First-principles data

scalar-relativistic Hartree-Fock predicts that the isolated neutral Sn–Re diatomic system (lowest state found, impact parameter b = 0, vs. E_cm) (remark: not checked against measurements; lacks spin-orbit coupling, which matters here) has a classical turning point at 1 eV of 2.235 Å, a classical turning point at 3 eV of 2.094 Å, a classical turning point at 10 eV of 1.845 Å, a classical turning point at 30 eV of 1.574 Å and a classical turning point at 100 eV of 1.262 Å.

LAK on r2SCAN geometries gives a Zn atom (bonded to 4 O at 1.94 to 2.01 Å) in amorphous InGaZnO4 quenched at 270 K/ps (quenched structure 5, no defects) (remark: such values missed their lab check; a learned potential made the glass) a C_Q(⁶⁷Zn) of 18.5 MHz.